DFT (r2SCAN) run on tetragonal La₃MgSn₁₂ (space group P4/mmm, No. 123) finished: CIELAB lightness L* = 89, a* = 0.00, CIELAB b* (+ yellow, − blue) = 4, chroma C* = 4
DFT (r2SCAN) run on cubic TiPdZnIn (space group F4̄3m, No. 216) finished: CIELAB lightness L* = 70, a* = 4, CIELAB b* (+ yellow, − blue) = 1, chroma C* = 4
DFT (r2SCAN) run on hexagonal YNi₃AlB (space group P6/mmm, No. 191) finished: CIELAB lightness L* = 72, a* = 2, CIELAB b* (+ yellow, − blue) = 8, chroma C* = 8
DFT (r2SCAN) run on tetragonal Ta₅Mo₄Cr (space group P4/mmm, No. 123) finished: CIELAB lightness L* = 76, a* = 3, CIELAB b* (+ yellow, − blue) = -1, chroma C* = 3
DFT (r2SCAN) run on CaMg3Zn4 (space group Pmma) finished: CIELAB lightness L* = 92, a* = 0.00, CIELAB b* (+ yellow, − blue) = 2, chroma C* = 2
DFT (r2SCAN) run on hexagonal ScAu₅ (space group P6̄2m, No. 189) finished: CIELAB lightness L* = 73, a* = 3, CIELAB b* (+ yellow, − blue) = 1, chroma C* = 3
DFT (r2SCAN) run on SrPd4GaSn2 (space group R-3m) finished: CIELAB lightness L* = 80, a* = 0.00, CIELAB b* (+ yellow, − blue) = 14, chroma C* = 14
DFT (r2SCAN) run on tetragonal BaRhPdAs₂ (space group I4̄m2, No. 119) finished: CIELAB lightness L* = 64, a* = 3, CIELAB b* (+ yellow, − blue) = 4, chroma C* = 5
DFT (r2SCAN) run on Mn2RuRh (space group P4/mmm) finished: CIELAB lightness L* = 79, a* = 3, CIELAB b* (+ yellow, − blue) = 5, chroma C* = 6
DFT (r2SCAN) run on orthorhombic SrAg₄Au₂ (space group Cmmm, No. 65) finished: CIELAB lightness L* = 88, a* = -3, CIELAB b* (+ yellow, − blue) = 7, chroma C* = 7
DFT (r2SCAN) run on orthorhombic Pd₅Zn₂Al (space group Pbam, No. 55) finished: CIELAB lightness L* = 83, a* = 1, CIELAB b* (+ yellow, − blue) = 4, chroma C* = 4
DFT (r2SCAN) run on orthorhombic Ti₂NiN (space group Cmcm, No. 63) finished: CIELAB lightness L* = 79, a* = -3, CIELAB b* (+ yellow, − blue) = 2, chroma C* = 4